First-principles data

Compound & Symmetry & System & Theory & Remark & Result & experiment \\
\hline
ordered Cs0.75Rb0.25GaS2 & C2 & - & PET-OMat-S (machine-learned potential) & - & polycrystalline shear wave velocity 1.355 km/s; Debye temperature ΘD from the average sound velocity 141.3 K & - \\
ordered MgSn0.5Si0.5N2 & Pc & neutral vacant N site (Va_N) (site 1 of 4), supercell of 32 atoms & r²SCAN+D3(BJ) & - & calculated largest eigenvalue gap in the neighborhood of the Fermi level 1.161 eV; calculated HOMO-LUMO gap 0.640 eV & - \\
LiPd7 & Fm-3m & Cu substituting for Li, 1 in 4 & DFT (r2SCAN) & doubtful & substitution energy E_sub 1.19 eV & - \\
(0 1 0)-oriented ordered In0.5Ga0.5Sb surface & Cm & 5.7 Å thick layer & PET-OMat-S (machine-learned potential) & - & surface formation energy 0.16 J/m² & - \\
double perovskite Ba2MgWO6 & - & neutral native Mg interstitial (Mg_i), supercell of 30 atoms & DFT (PBE) & doubtful & calculated largest eigenvalue gap in the neighborhood of the Fermi level 2.832 eV & - \\
ScAgGe & P31m & Al on the Ge site (Al_Ge) (next to 6 Ag and 3 Sc), 1/18 substitution & SevenNet-l3i5 (machine-learned potential) & - & substitution energy E_sub 0.19 eV & - \\
ordered LaRu3Si0.5Ge1.5 & P-6m2 & - & PET-OMAD-S (machine-learned potential) & - & heat of formation -0.47 eV atom⁻¹ & - \\
ordered W0.5Mo0.5S2 & Cm & ultrathin sheet, 1 ML & PBE+D3(BJ) & doubtful & electron effective mass m* 0.45 m0 & - \\
(10-10)-oriented wurtzite ZnSe surface & - & 13.8 Å thick layer & DFT-LDA & doubtful: it includes the strain energy of another functional's geometry & surface formation energy 0.47 J/m² & ZnSe (F-43m): surface energy 0.6 J/m² ((110) face, fracture energy, fracture experiments) \\
LiBiI4 & Imma & (110) surface, 12.5 Å film & DFT (PBE) & - & electron affinity (EA) 4.30 eV & - \\
A15 Nb3Ga & Pm-3n & - & DFT (PBE) & - & mass density 8.350 g/cm3; average nearest-neighbor distance 2.664 angstrom; lattice parameter a 5.175 angstrom; mean nearest-neighbour (NN) distance of niobium for a coordination number of 14 3.007 angstrom & a = 5.165 Å (A15) \\
Hf3ZrO8 & Pmm2 & neutral Hf vacancy (site 1 of 2), 24-atom cell & DFT (PBEsol) & - & net spin magnetization integrated over the cell 4 Bohr magnetons; highest spin magnetic moment among all atomic sites 0.913 Bohr magnetons & - \\
kesterite Cu2ZnSnSe4 & I-4 & neutral Cu vacancy (site 1 of 2), 32-atom cell & DFT (PBE) & - & average nearest-neighbor outward relaxation at the defect site -0.095 angstrom; largest displacement magnitude among host-lattice atoms 0.114 angstrom & - \\
SnGe3Se4 & P21/m & - & rev-vdW-DF2 & - & mean interlayer d-spacing 5.827 angstrom & - \\
SnSi2 & P3m1 & (11-20) surface, 8.3 Å film, hydrogen-capped & PW91 & - & electron affinity (EA) 3.51 eV & - \\
LiCd & P4/mmm & - & DFT-LDA & - & DOS near EF (about ±0.4 eV) 0.285 states/eV per atom & - \\
Th2N2Se & I4/mmm & Br on the Se site (Br_Se), 1/5 substitution & DFT (PBEsol) & - & substitution energy E_sub 0.89 eV & - \\
ordered ZnS0.5Se0.5 & P3m1 & As on the S site (As_S), +1% (0001) epitaxial strain, dopant fraction 1/9 & DFT (r2SCAN) & doubtful & net spin magnetization integrated over the cell 0.250 Bohr magnetons; highest spin magnetic moment among all atomic sites 0.048 Bohr magnetons & - \\
Cu2SO4 & Fddd & - & rVV10 & doubtful & reciprocal of the direction-averaged inverse hole effective mass 2.344 m0 & - \\
(1 0 1)-oriented KNi2S2 surface & I4/mmm & 3.7 Å thick layer & DFT (PBE) & doubtful & magnetic moment 0.10 Bohr magnetons per atom & - \\
MgCd2Hg3S6 & Cm & - & SCAN & doubtful: it includes the strain energy of another functional's geometry & ΔH_mix relative to CdHgS2 (R3m) and MgHgS2 (R3m) -0.253 meV/atom & - \\
Si3Ge2Sn & P3m1 & In substituting for Sn, 1 in 4 & DFT-LDA & - & substitution energy E_sub 0.30 eV & - \\
RbZn4As3 & P4/mmm & neutral vacant Zn site (Va_Zn), 32-atom supercell, elemental reference states & PET-MAD-S 1.6 (machine-learned potential) & - & defect formation enthalpy ΔHf 1.38 eV & - \\
(0001)-oriented hexagonal LaCl3 surface & P63/m & 6.6 Å thick layer & SevenNet-0 (machine-learned potential) & - & surface formation energy 0.35 J/m² & - \\
Ti6CN5 & P-1 & neutral vacant N site (Va_N) (site 3 of 3), 24-atom supercell, elemental reference states & r²SCAN+D3(BJ)-ATM & doubtful: it includes the strain energy of another functional's geometry & defect formation enthalpy ΔHf 3.29 eV & - \\
Ba3MgNb2O9 & P-3m1 & neutral vacant O site (Va_O) (next to 1 Mg and 1 Nb), supercell of 30 atoms & DFT (r2SCAN) & - & average nearest-neighbor outward relaxation at the defect site 0.153 angstrom; largest displacement magnitude among host-lattice atoms 0.160 angstrom & - \\
BaSrO2 & - & (11-20) film, about 8 Å thick ({110} on the underlying cubic axes), with Mg for the outermost Ba & DFT (PBE) & - & calculated Eg 1.65 eV & - \\
zincblende BSb & - & - & DFT (PBE) & - & atomic volume 18.4 Å³ per atom & - \\
ordered Hf0.6Zr0.4N & Immm & - & DFT (r2SCAN) & - & atomic volume 11.7 Å³ per atom & - \\
In2AlN3 & Imm2 & (010) surface, 20.3 Å film & revTPSS & - & ionisation energy 5.05 eV & - \\
ordered In0.5Ga0.5S & - & neutral vacant In site (Va_In) in a sheet, 36-atom supercell, elemental reference states & r²SCAN+D4 & doubtful: it includes the strain energy of another functional's geometry & defect formation enthalpy ΔHf 3.15 eV & - \\
Pt4SSe7 & - & neutral Pt-on-Se antisite (site 1 of 5) in a sheet, 24-atom cell, from the pure elements & DFT (r2SCAN) & doubtful: it includes the strain energy of another functional's geometry & defect formation enthalpy ΔHf 2.11 eV & - \\